{"formula": "polar orthorhombic (Pca21) Hf0.5Zr0.5O2 with N on 1.56% of the anion sites and F on 1.56% of the anion sites", "case": "stress-free, one quasi-random Hf16Zr16O62NF cell", "xc": "r2SCAN+rVV10", "⟨δ_polar⟩ of the anions from fluorite sites [Å]": 0.284}
{"formula": "polar orthorhombic (Pca21) HfO₂ with Ti on 12.5% of the cation sites", "case": "(111) film, -2% biaxial strain, one Hf₂₈Ti₄O₆₄ SQS", "xc": "r2SCAN+rVV10", "⟨δ_polar⟩ of the anions from fluorite sites [Å]": 0.302}